formula	space group	functional	electron DOS mass mde [mₑ]	effective conduction band density of states (300 K) [cm^-3]	energy distance to the next-lowest conduction band with the same spin orientation [eV]	hole effective mass mh* [mₑ]	hole DOS effective mass [mₑ]	effective DOS Nv (T = 300 K) [cm^-3]
YCrTeO6	P-31c	r2SCAN+U	1.4	4.3e+19	0.00	4.5	5.6	3.3e+20